We ran r2SCAN on C replacing O in the Ti3AlC(001)/m-HfO2(001)/Ti3AlC(001) MIM stack (at interface 1, 1.5 Å away from the last atomic plane of the electrode, bonded to 2×Hf and 1×Ti, 7.5×10¹³ cm⁻²) (remark: one site in one model; the defect moves or rebonds away from this site; only its sign was checked against measurements) and found that its electron injection barrier shift (positive = EWF increase) is 0.18 eV. We ran ωB97M-V/SMD//B3LYP-D4 on the third intermediate in the aqueous cleavage of the Si-N bond of Si(OH)3-NHBH2 (a cluster model of SiBN) by HF with H3O⁺ (3 further explicit waters, etchant at 1 mol/L, its parts already together, associative path; at this point: adduct) and found that its Si–N(leaving group) Wiberg bond index is 0.31, its IAO-derived charge of the silicon center is 1.94 e, its partial charge on the leaving nitrogen from intrinsic atomic orbital analysis is -0.82 e and its Si–F Wiberg index for the newly created bond is 0.55. When a vacant Zn site complexed with an interstitial H atom in InGaZnO4 in No. 10 (Ga and Zn ordered in rows, charge -1, Cs symmetry, local vibrational mode: the highest of 3, mainly a stretch of O-H) is calculated with r2SCAN, the harmonic frequency is 3530 1/cm, the wavenumber ν̃ in the harmonic approximation for ²H on the defect's H site is 2570 1/cm and the harmonic vibrational frequency with ¹⁸O substituted for ¹⁶O at an O site 0.98 Å from the defect H atom is 3518 1/cm. We ran transition-state theory on rev-vdW-DF2//r²SCAN+rVV10 on the reaction O-H* + HfCpCl3 → O-HfCl3* + CpH (HfCpCl3 = trichloro(cyclopentadienyl)hafnium) on amorphous TiO2 with 4.1 OH/nm² (at a gas pressure of 10 Pa, in a 1.46 nm² simulation cell) (remark: this method missed its lab check on sticking probabilities; one patch of a glass that a learned potential made; with estimated vibrations) and found that its log10 of net reaction events per site per second at 150 °C, disregarding competing reactions is 1.2, its log10 of net reaction events per site per second at 250 °C, disregarding competing reactions is 1.1, its log10 of net reaction events per site per second at 350 °C, disregarding competing reactions is 0.5 and its log10 of net reaction events per site per second at 450 °C, disregarding competing reactions is 0.1. We ran RPBE//rev-vdW-DF2 on the reaction cyclo[C(CH2CH3)CH2CHCHCHCH]* → PhEt* + H* on Ru(10-11) (PhEt: ethylbenzene) and found that its activation energy from the adsorbed reactant is 0.23 eV. We ran rev-vdW-DF2//r²SCAN+rVV10 on the reaction [C4H9O3P]H* + Hf(NEtMe)4 → [C4H9O3P]Hf(NEtMe)3* + HNEtMe (Hf(NEtMe)4 = tetrakis(ethylmethylamido)hafnium) at a full inhibitor layer of butylphosphonic acid (bound by BuPO3H2 + OH* → PC4H10O3* + H2O; 3.4 per nm²) on amorphous SiO2 with 4.1 OH/nm² (cell footprint 1.45 nm²) (remark: not checked against measurements; a chelated product may be lower; one patch of a glass that a learned potential made; the slab has a lower form) and found that its ΔE, separated reactants → adsorbed products is -1.55 eV and its overall reaction energy, separated reactants to separated products is -1.31 eV. When a single gas-phase pair of neutral Zn and Tl atoms (lowest electronic state found, unrestricted calculation) is calculated with scalar-relativistic LDA (remark: unlike r2SCAN's), the Nα − Nβ at R = 1.4 Å is 1. We ran ωB97M-V/SMD//B3LYP-D4 with no outer waters on [Ni(C2O4)(OH)(H2O)3]- in aqueous media (octahedral, triplet, ligand bound by 2 carboxyl O; ligand, in any protonation state: oxalate) and found that its Ni charge in Knizia's intrinsic atomic orbital scheme is 1.38 e, its intrinsic atomic orbital charge on the oxalate ligand is -1.78 e, its IAO group charge averaged over the water ligands is 0.07 e, its q_IAO(OH ligand) is -0.82 e, its highest IAO charge on any H atom is 0.429 e and its Ni spin population is 1.77. We ran r²SCAN+rVV10//rev-vdW-DF2 on the net ALD reaction MoBr4(g) + 8 SiH2I2(g) → MoSi2(s) + 8 H2(g) + 2 SiBr2(g) + 4 SiI4(g) (remark: this method missed its lab check, putting depositions too far uphill) and found that its ΔE_rxn (electronic) is -0.29 eV, its Gibbs free energy of reaction at 200 °C and 1 bar partial pressure of each gas is -2.57 eV, its Gibbs free energy of reaction at 300 °C and 1 bar partial pressure of each gas is -2.98 eV and its Gibbs free energy of reaction at 400 °C and 1 bar partial pressure of each gas is -3.40 eV. When SiPh(OMe)3 adsorbed on Si(100)-(2×1), with one Cl on each dimer atom (molecularly adsorbed at 0.42 per nm²) is calculated with r²SCAN+rVV10, the shortest nonbonded O···Cl distance between adsorbate O and surface Cl is 3.15 angstrom. We ran a collision-limit estimate on PBE0-D3(BJ) on the gas-phase reaction ZnMe(GeH3) → ZnMe + GeH3 (remark: not checked against measurements) and found that its maximum possible log10 k∞ at 200 °C, k∞ in s⁻¹ is -12.8, its maximum possible log10 k∞ at 300 °C, k∞ in s⁻¹ is -7.6 and its maximum possible log10 k∞ at 400 °C, k∞ in s⁻¹ is -3.8. When gaseous Co(CO)2(NO)(NCMe) (name: (acetonitrile)dicarbonyl(nitrosyl)cobalt) is calculated with ωB97X-D3(BJ), the net Hirshfeld charge on the Co atom is 0.02 e, the q_Hirshfeld per CO ligand is -0.01 e, the Hirshfeld charge on the nitrosyl ligand is -0.20 e and the Hirshfeld charge on the acetonitrile ligand is 0.20 e. We ran ωB97M-V//ωB97X-D3(BJ) on dissociative ionization of gas-phase C2H5F by electron impact to give C2H5⁺ + F + 2e⁻ (parent molecule: fluoroethane) and found that its thermochemical threshold at 0 K is 12.82 eV. We ran optB88-vdW on rev-vdW-DF2 geometries on an ordered monolayer of the phosphonic acid C11H23O3P (R-PO(OH)2 → RPO3H* + ½ H2, R = undec-10-enyl) on bare Cu(111) surface (remark: this kind of calculation missed its lab check) and found that its grafting density giving the lowest per-molecule energy (of 3.64, 4.55 and 5.21) is 4.55 molecules/nm². When Ce-doped polar orthorhombic HfO2 (Pca2₁) with Ce on 6.25% of cation sites ((111) layer under equibiaxial strain of -1%, one Hf30Ce2O64 special quasi-random cell, domain-wall-free switching through Pbcm with oxygen displaced across the cation layers) is calculated with PBEsol (remark: not checked against measurements), the ferroelectric switching barrier is 157.6 meV per formula unit, the energy of the switched state referenced to the as-built state, dopants staying on the same sites is 2.8 meV per formula unit and the switched charge density along c divided by two (Ps) is 68.4 μC cm⁻². When the aqueous cleavage of the Si-N bond of Si(NH2)2F-NHSiH3 (a cluster model of silicon nitride) by HO2⁻ (keeping its O-O bond) (3 further explicit waters, etchant at 1 mol/L, associative path) is calculated with r²SCAN-D4/SMD//B3LYP-D4 (remark: this method missed its lab check; in ωB97M-V/SMD it lies below a neighboring minimum, so is no barrier from that side), the free energy of the hydrogen-transfer transition state TS2 with respect to the isolated reactants at 25 °C is 11.8 kJ/mol. We ran binary-encounter-Bethe (BEB) theory on Hartree-Fock orbitals with an ωB97M-V threshold on gaseous Zr(SiH3)Cl3 (name: trichloro(silyl)zirconium) (remark: not checked against measurements; Hartree-Fock's electronic state may differ from DFT's) and found that its peak electron-impact total ionization cross section (TICS) is 16.9 Å² and its electron energy at which the ionization cross section peaks is 68 eV. We ran B2GP-PLYP-D3(BJ)//ωB97X-D3(BJ) on dissociative ionization of gaseous RuH(PF3)4 by electron impact to give RuH(PF3)3 + PF3⁺ + 2 e⁻ (remark: not checked against measurements) and found that its thermochemical threshold at 0 K is 13.27 eV. When P substituting for W at the coincidence interface of tetragonal WSi2(110) with Si-terminated 3C-SiC(111) (substituting on the most compressed W site, one solute atom per 0.71 nm², matched at 4:9 surface cells, rotated by 0.2°, SiC strained by -1.7% and -2.5%) is calculated with r2SCAN (remark: not checked against measurements; an idealized interface, with no sites tried inside the SiC), the solute binding energy relative to a substitutional site in bulk WSi2, negative if bound is -2.52 eV. When O adsorbed on free-standing single-layer h-BN is calculated with HSE06 (remark: such values missed their lab check), the charge-state transition level (+1/0) referenced to the VBM is -1.43 eV, the defect level ε(+1/0) with respect to the vacuum level is -7.99 eV, the charge-state transition level (0/−1) referenced to the VBM is 3.22 eV, the defect level ε(0/-1) with respect to the vacuum level is -3.35 eV, the charge-state transition level (−1/−2) referenced to the VBM is 6.33 eV and the defect level ε(-1/-2) with respect to the vacuum level is -0.23 eV. When TMIn adsorbed on the clean Ti(0001) surface (molecularly adsorbed at 0.84 per nm²) is calculated with r²SCAN+rVV10 (remark: partly dissociated, with a bond stretched by over 18%; may include a change of the slab's magnetic state; the slab's magnetism is unchecked; the slab's magnetism is probably much exaggerated; at best metastable, as a reacted form is lower in r2SCAN+rVV10), the deformation energy of the substrate is 1.24 eV, the deformation energy of the adsorbate is 3.27 eV, the interaction energy between the deformed adsorbate and the deformed surface is -6.89 eV and the nonlocal vdW term of the adsorption energy is -0.47 eV. We ran transition-state theory on r²SCAN+rVV10 on bis(cyclopentadienyl)dihydridomolybdenum adsorbed on a full inhibitor layer of bis(dimethylamino)dimethylsilane (bound by SiMe2(NMe2)2 → SiC6H17N2* + ½ H2; 2.0 per nm²) on bare Mo(110) (1.54 nm² cell) (remark: not checked against measurements; with estimated vibrations) and found that its molecular desorption activation energy from the local Arrhenius slope at 250 °C is 0.60 eV, its log10 of the prefactor of molecular desorption in s⁻¹ at 250 °C is 17.0, its log10 of the first-order rate constant for molecular desorption in s⁻¹ at 150 °C is 9.8, its log10 of the first-order rate constant for molecular desorption in s⁻¹ at 250 °C is 11.2 and its log10 of the first-order rate constant for molecular desorption in s⁻¹ at 350 °C is 12.1. When the gas-phase dissociation Sr(OH)2⁺ → Sr(OH) + OH⁺ is calculated with ωB97M-V//ωB97X-D3(BJ) (remark: not checked against measurements), the dissociation energy D_0 is 9.07 eV. We ran HSE06 (partly with r²SCAN force constants) + T-matrix and Boltzmann transport on Si on Ga's site in alpha-Ga2O3 in R-3c (charge +1, no free-carrier scattering, averaged over directions) (remark: the same calculation in r2SCAN missed its lab check on dopants that give free carriers; the defect's scattering is probably a little low) and found that its lattice thermal conductivity at room temperature for a defect concentration of 1 × 10¹⁷ cm⁻³ is 14.7 W m-1 K-1, its lattice thermal conductivity (LTC) with 1 × 10^18 defects/cm^3 at room temperature is 14.7 W m-1 K-1, its lattice thermal conductivity at room temperature for a defect concentration of 1 × 10¹⁹ cm⁻³ is 14.6 W m-1 K-1, its κ_latt(300 K) at a defect concentration of 1×10²⁰ cm⁻³ is 13.8 W m-1 K-1 and its lattice thermal conductivity at room temperature for a defect concentration of 1 × 10²¹ cm⁻³ is 10.3 W m-1 K-1.